crystal  case  functional  remark  result
MgZnO2 (Pmc21) with Cl on 3.12% of the O sites (1.3×10²¹ cm⁻³)  ordered alloy, periodic array of neutral dopants, site beside 2 Mg and 2 Zn, at the undoped r2SCAN lattice, site symmetry m, no spin-orbit coupling  LAK on r2SCAN geometries  not checked against measurements; another form is close in energy, and other methods may prefer it  ΔEV on doping (host-core aligned) -0.048 eV; VBM spectral weight 92 %; percentage contribution of chlorine to the valence band maximum (VBM) 0.3 %; doping-induced conduction band edge shift (aligned at the host cores) 0.025 eV; CBM spectral weight 98 %; Cl contribution to the conduction band minimum 1.5 %
C-substituted BAs (F-43m, B-site dopant fraction 6.25%, dopant concentration 2.3×10²¹ cm⁻³)  regularly spaced neutral dopants, constrained to the pristine r2SCAN cell, no SO coupling  r2SCAN  not checked against measurements  ΔEV on doping (host-core aligned) -0.131 eV; VBM spectral weight 98 %; percentage contribution of carbon to the valence band maximum (VBM) 3.0 %; doping-induced conduction band edge shift (aligned at the host cores) -0.214 eV; CBM spectral weight 87 %; C contribution to the conduction band minimum 9.4 %
Hg-doped GaSb (F-43m, 5.5×10²⁰ cm⁻³, 3.12% of Ga sites substituted)  periodically repeated neutral impurity, at the pure host's r2SCAN+rVV10 lattice constants, SOC not included  LAK on r2SCAN geometries  not checked against measurements  ΔEV on doping (host-core aligned) 0.129 eV; VBM spectral weight 93 %; percentage contribution of mercury to the valence band maximum (VBM) 2.8 %; doping-induced conduction band edge shift (aligned at the host cores) 0.045 eV; CBM spectral weight 97 %; Hg contribution to the conduction band minimum 0.4 %
rutile GeO2 (P42/mnm) with Ce on 4.17% of the Ge sites (1.5×10²¹ cm⁻³)  periodic array of neutral dopants, at the undoped r2SCAN lattice, site symmetry mmm, no spin-orbit coupling  r2SCAN  not checked against measurements; another form is close in energy, and other methods may prefer it  ΔEV on doping (host-core aligned) 0.011 eV; VBM spectral weight 95 %; percentage contribution of cerium to the valence band maximum (VBM) 0.0 %; doping-induced conduction band edge shift (aligned at the host cores) 0.276 eV; CBM spectral weight 88 %; Ce contribution to the conduction band minimum 0.2 %
tellurium-doped 2H-WSe2 (P63/mmc) at a doping concentration of 2.0×10²¹ cm⁻³ (6.25% of Se sites)  layered bulk, periodic dopants (q = 0), undoped r2SCAN+rVV10 cell, w/o SOC  HSE06 on r2SCAN+rVV10 geometries  not checked against measurements  ΔEV on doping (host-core aligned) 0.021 eV; VBM spectral weight 98 %; percentage contribution of tellurium to the valence band maximum (VBM) 1.5 %; doping-induced conduction band edge shift (aligned at the host cores) -0.040 eV; CBM spectral weight 98 %; Te contribution to the conduction band minimum 4.6 %
InGaZnO4:Tl (R3m) at a doping concentration of 7.7×10²⁰ cm⁻³ (6.25% of Ga replaced)  crystalline, Ga and Zn in distinct layers, ordered neutral dopants, lattice constants fixed at pristine r2SCAN values, SOC neglected  TASK on r2SCAN geometries  not checked against measurements  ΔEV on doping (host-core aligned) 0.019 eV; VBM spectral weight 98 %; percentage contribution of thallium to the valence band maximum (VBM) 0.1 %; doping-induced conduction band edge shift (aligned at the host cores) -0.195 eV; CBM spectral weight 92 %; Tl contribution to the conduction band minimum 11 %
GaN (space group P63mc) with 1.39% Pb occupancy of the Ga sites (6.1×10²⁰ Pb atoms per cm³)  regularly spaced neutral dopants, constrained to the pristine r2SCAN cell, no SO coupling  r2SCAN  not checked against measurements; its carriers are neither clearly free nor bound  ΔEV on doping (host-core aligned) -0.002 eV; VBM spectral weight 98 %; percentage contribution of lead to the valence band maximum (VBM) 0.3 %; difference in valence band edge energy between spin channels (minority minus majority) 0.017 eV
cubic BN (F-43m) with Be/(Be+B) = 6.25% (5.3×10²¹ cm⁻³)  regularly spaced neutral dopants, constrained to the pristine r2SCAN cell, no SO coupling  HSE06 on r2SCAN geometries  not checked against measurements  ΔEV on doping (host-core aligned) 0.357 eV; VBM spectral weight 95 %; percentage contribution of beryllium to the valence band maximum (VBM) 2.5 %; doping-induced conduction band edge shift (aligned at the host cores) 0.206 eV; CBM spectral weight 99 %; Be contribution to the conduction band minimum 3.3 %
Al-doped InP (F-43m, 6.1×10²⁰ cm⁻³, 3.12% of In sites substituted)  periodically repeated neutral impurity, at the pure host's r2SCAN+rVV10 lattice constants, SOC not included  HSE06 on r2SCAN geometries  not checked against measurements  ΔEV on doping (host-core aligned) -0.021 eV; VBM spectral weight 98 %; percentage contribution of aluminum to the valence band maximum (VBM) 0.3 %; doping-induced conduction band edge shift (aligned at the host cores) 0.008 eV; CBM spectral weight 100 %; Al contribution to the conduction band minimum 0.9 %
InGaZnO4 (R3m) with B on 11.1% of the Zn sites (1.4×10²¹ cm⁻³)  crystal with Ga and Zn in separate layers, periodic array of neutral dopants, at the undoped r2SCAN lattice, site symmetry m, no spin-orbit coupling  HSE06 on r2SCAN geometries  not checked against measurements; another form is close in energy, and other methods may prefer it  ΔEV on doping (host-core aligned) -0.063 eV; VBM spectral weight 65 %; percentage contribution of boron to the valence band maximum (VBM) 0.0 %; doping-induced conduction band edge shift (aligned at the host cores) -0.224 eV; CBM spectral weight 97 %; B contribution to the conduction band minimum 0.7 %
cubic ZnS (F-43m) with Br/(Br+S) = 6.25% (1.6×10²¹ cm⁻³)  regularly spaced neutral dopants, constrained to the pristine r2SCAN cell, no SO coupling  r2SCAN  not checked against measurements  ΔEV on doping (host-core aligned) -0.090 eV; VBM spectral weight 95 %; percentage contribution of bromine to the valence band maximum (VBM) 2.1 %; doping-induced conduction band edge shift (aligned at the host cores) -0.099 eV; CBM spectral weight 97 %; Br contribution to the conduction band minimum 1.7 %
Sc-doped InP (F-43m, 3.1×10²⁰ cm⁻³, 1.56% of In sites substituted)  periodically repeated neutral impurity, at the pure host's r2SCAN+rVV10 lattice constants, SOC not included  LAK on r2SCAN geometries  not checked against measurements  ΔEV on doping (host-core aligned) -0.029 eV; VBM spectral weight 97 %; percentage contribution of scandium to the valence band maximum (VBM) 1.0 %; doping-induced conduction band edge shift (aligned at the host cores) 0.029 eV; CBM spectral weight 98 %; Sc contribution to the conduction band minimum 0.1 %
C-substituted AlP (F-43m, Al-site dopant fraction 6.25%, dopant concentration 1.5×10²¹ cm⁻³)  regularly spaced neutral dopants, constrained to the pristine r2SCAN cell, no SO coupling  HSE06 on r2SCAN geometries  not checked against measurements  ΔEV on doping (host-core aligned) 0.069 eV; VBM spectral weight 94 %; percentage contribution of carbon to the valence band maximum (VBM) 1.0 %; difference in valence band edge energy between spin channels (minority minus majority) 0.026 eV; doping-induced conduction band edge shift (aligned at the host cores) 0.012 eV; CBM spectral weight 93 %
P-doped ZnTe (F-43m, 2.8×10²⁰ cm⁻³, 1.56% of Te sites substituted)  periodically repeated neutral impurity, at the pure host's r2SCAN+rVV10 lattice constants, SOC not included  LAK on r2SCAN geometries  not checked against measurements  ΔEV on doping (host-core aligned) 0.028 eV; VBM spectral weight 98 %; percentage contribution of phosphorus to the valence band maximum (VBM) 1.9 %; doping-induced conduction band edge shift (aligned at the host cores) 0.006 eV; CBM spectral weight 99 %; P contribution to the conduction band minimum 0.8 %
ZnO (space group P63mc) doped with 1.2×10²¹ cm⁻³ Re (2.78% of the Zn sublattice)  dopants neutral and periodically arranged, cell fixed at undoped r2SCAN, Wyckoff site symmetry 1, no SOC  r2SCAN  not checked against measurements; another form is close in energy, and other methods may prefer it  ΔEV on doping (host-core aligned) -0.055 eV; VBM spectral weight 81 %; percentage contribution of rhenium to the valence band maximum (VBM) 0.7 %; difference in valence band edge energy between spin channels (minority minus majority) 0.020 eV
GaN (space group P63mc) doped with 2.7×10²¹ cm⁻³ Ti (6.25% of the Ga sublattice)  periodic neutral doping, host r2SCAN lattice, single mirror plane at the site, without spin-orbit coupling  LAK on r2SCAN geometries  not checked against measurements; another form is close in energy, and other methods may prefer it; dopant states pin the Fermi level, so the carrier count is an estimate  ΔEV on doping (host-core aligned) -0.108 eV; VBM spectral weight 87 %; percentage contribution of titanium to the valence band maximum (VBM) 0.8 %; difference in valence band edge energy between spin channels (minority minus majority) 0.005 eV; doping-induced conduction band edge shift (aligned at the host cores) 0.100 eV; CBM spectral weight 96 %
Te-doped AlSb (F-43m, 2.7×10²⁰ cm⁻³, 1.56% of Sb sites substituted)  periodically repeated neutral impurity, at the pure host's r2SCAN+rVV10 lattice constants, SOC not included  TASK on r2SCAN geometries  not checked against measurements  ΔEV on doping (host-core aligned) -0.025 eV; VBM spectral weight 98 %; percentage contribution of tellurium to the valence band maximum (VBM) 0.5 %; doping-induced conduction band edge shift (aligned at the host cores) -0.050 eV; CBM spectral weight 94 %; Te contribution to the conduction band minimum 2.9 %
zirconium-doped 2H-MoS2 (P63/mmc) at a doping concentration of 2.3×10²¹ cm⁻³ (12.5% of Mo sites)  layered bulk, periodic dopants (q = 0), undoped r2SCAN+rVV10 cell, w/o SOC  LAK on r2SCAN+rVV10 geometries  not checked against measurements  ΔEV on doping (host-core aligned) 0.337 eV; VBM spectral weight 81 %; percentage contribution of zirconium to the valence band maximum (VBM) 7.1 %; doping-induced conduction band edge shift (aligned at the host cores) 0.117 eV; CBM spectral weight 86 %; Zr contribution to the conduction band minimum 0.9 %
Bi-doped GaSb (F-43m, 5.5×10²⁰ cm⁻³, 3.12% of Sb sites substituted)  periodically repeated neutral impurity, at the pure host's r2SCAN+rVV10 lattice constants, SOC not included  TASK on r2SCAN geometries  not checked against measurements  ΔEV on doping (host-core aligned) 0.021 eV; VBM spectral weight 100 %; percentage contribution of bismuth to the valence band maximum (VBM) 2.7 %; doping-induced conduction band edge shift (aligned at the host cores) -0.026 eV; CBM spectral weight 100 %; Bi contribution to the conduction band minimum 2.3 %
S-doped AlP (F-43m, 7.6×10²⁰ cm⁻³, 3.12% of P sites substituted)  regularly spaced neutral dopants, constrained to the pristine r2SCAN cell, no SO coupling  LAK on r2SCAN geometries  not checked against measurements  ΔEV on doping (host-core aligned) -0.059 eV; VBM spectral weight 98 %; percentage contribution of sulfur to the valence band maximum (VBM) 0.8 %; doping-induced conduction band edge shift (aligned at the host cores) -0.041 eV; CBM spectral weight 99 %; S contribution to the conduction band minimum 2.3 %